hexagonal gallium mononitride, Be(Ga)–Mn(Ga) complex, charge +1, spin 1, about Cs symmetry, nucleus: Ga with 4 N at 1.93 to 2.02 Å, 3.2 Å from the atom with the most spin, mean of 2 alike / PBEsol on HSE06 geometries (remark: the isotropic part lacks core polarization) / ⁶⁹Ga isotropic hyperfine coupling: 28.8 MHz / anisotropic part (A∥ − a_iso)/2 of the ⁶⁹Ga hyperfine interaction: 2.15 MHz